With r²SCAN, we obtain for NaBC₄O₈ (Cmcm) a √⟨u_a²⟩ of C at 298 K of 0.139 angstrom, an rms displacement u_rms of C along [010] at T = 298 K of 0.098 angstrom, an rms displacement of C along c at 298 K of 0.123 angstrom, a √⟨u_a²⟩ of O at 298 K of 0.160 angstrom, an rms displacement u_rms of O along [010] at T = 298 K of 0.106 angstrom and an rms displacement of O along c at 298 K of 0.146 angstrom.